Computed values

With LAK on r2SCAN geometries, we obtain for In2O3 (Ia-3) with W on 6.25% of the In sites (1.9×10²¹ cm⁻³) (periodic array of neutral dopants, site beside 6 O, at the undoped r2SCAN lattice, site symmetry 2, no spin-orbit coupling) (remark: the same calculation in HSE06 missed its lab check; another form is close in energy, and other methods may prefer it) a computed change in the gap between the host-like VBM and CBM on doping of 0.170 eV. Calculations on Fd-3m Si with [Al_Si] = 1.5×10²¹ cm⁻³ (3.12% of lattice sites) (periodically doped with neutral impurities, r2SCAN cell parameters from before doping, excluding SOC) with r2SCAN meta-GGA (remark: the same calculation in HSE06 missed its lab check) yield a computed change in the gap between the host-like VBM and CBM on doping of -0.098 eV. With r2SCAN meta-GGA, we obtain for R3m InGaZnO4 with Ti substituted for 6.25% of the Zn atoms (7.7×10²⁰ cm⁻³) (layered Ga/Zn ordering, periodically repeated neutral impurities, r2SCAN lattice of the pure host crystal, spin-orbit coupling not included) (remark: the same calculation in HSE06 missed its lab check) a computed change in the gap between the host-like VBM and CBM on doping of 0.048 eV. With r2SCAN meta-GGA, we obtain for 3C-SiC (F-43m) with Bi on 3.7% of the Si sites (1.8×10²¹ cm⁻³) (periodic array of neutral dopants, at the undoped r2SCAN lattice, no spin-orbit coupling) (remark: the same calculation in HSE06 missed its lab check) a computed change in the gap between the host-like VBM and CBM on doping of 0.001 eV. Calculations on GaN (P63mc) with O on 2.08% of the N sites (9.2×10²⁰ cm⁻³) (periodic array of neutral dopants, at the undoped r2SCAN lattice, no spin-orbit coupling) with TASK on r2SCAN geometries (remark: the same calculation in HSE06 missed its lab check) yield a computed change in the gap between the host-like VBM and CBM on doping of -0.102 eV. Calculations on InP (F-43m) at a substitutional S doping level of 3.1×10²⁰ cm⁻³ (P-site dopant fraction x = 1.56%) (regular array of uncharged dopant atoms, r2SCAN+rVV10-optimized cell of the undoped host, spin-orbit effects omitted) with LAK on r2SCAN geometries (remark: the same calculation in HSE06 missed its lab check) yield a computed change in the gap between the host-like VBM and CBM on doping of -0.047 eV. Calculations on bismuth-doped germanium (Fd-3m) with a substitutional dopant concentration of 2.0×10²⁰ cm⁻³ (0.463 at.%) (periodic dopants in the neutral charge state, undoped r2SCAN lattice vectors, spin-orbit effects omitted, bottom of the conduction band taken at L) with r2SCAN meta-GGA (remark: the same calculation in HSE06 missed its lab check; the band edge that is followed isn't the host's outermost in this method) yield a computed change in the gap between the host-like VBM and CBM on doping of -0.016 eV. Calculations on the 4H polytype of SiC (P6₃mc) in which nitrogen occupies 1.56% of the silicon sites (7.6×10²⁰ dopants per cm³) (periodically repeated neutral dopants, k site coordinated by 4 C, r2SCAN lattice constants of the pristine host, site symmetry m, no SOC) with TASK on r2SCAN geometries (remark: not checked against measurements; another form is close in energy, and other methods may prefer it; other states lie between the host-like edges) yield a computed change in the gap between the host-like VBM and CBM on doping of -0.098 eV.